DFT results

We ran PBEsol ΔSCF on r2SCAN+rVV10 geometries on a Br atom (bonded to Ti, and to 2 Rh of the surface; one of 2 alike) of intact adsorbed TiBr4 on pristine Rh(111) (coverage 1.01 per nm²) (remark: its lab check passed, but had no case like this; partly dissociated, with a bond stretched by over 18%) and found that its Br 3d5/2 binding energy (referenced to the Fermi level, calibrated to one measured line) is 69.11 eV. When a Br atom (bonded to 2 Ga of the surface) of reacted HBr (split into Br (on Ga) and H (on O)) on bare (010) β-Ga2O3 (coverage 0.73 per nm²) is calculated with r2SCAN ΔSCF on r2SCAN+rVV10 geometries (remark: its lab check passed, but had no case like this; the surface is metastable, as it has a lower form; other products may be lower), the Br 3d5/2 BE (vs. E_vac of the adsorbate-free surface, one-point calibration to experiment) is 75.74 eV. When a Br atom (bonded to Si; accepting an H bond from O; one of 3 alike) of intact adsorbed SiBr4 on a-HfO2 (6.7 OH/nm²) (coverage 0.84 per nm²) is calculated with HSE06 ΔSCF on r2SCAN+rVV10 geometries (remark: its lab check passed, but had no case like this; one small patch, and a learned potential made the glass; at best metastable, as a reacted form is lower), the Br 3d5/2 BE (vs. E_vac of the adsorbate-free surface, one-point calibration to experiment) is 73.02 eV. When a Br atom (in Br3Zr; bonded to Zr) of the adsorbed product of the step O-H* + ZrBr4 → O-ZrBr3* + HBr on monoclinic ZrO2(-111) hydroxylated to 4.5 bridged OH groups/nm² (coverage 0.75 per nm²) is calculated with HSE06 ΔSCF on r2SCAN+rVV10 geometries (remark: its lab check passed, but had no case like this; the product may have lower forms), the Br 3d5/2 BE (vs. E_vac of the adsorbate-free surface, one-point calibration to experiment) is 73.41 eV.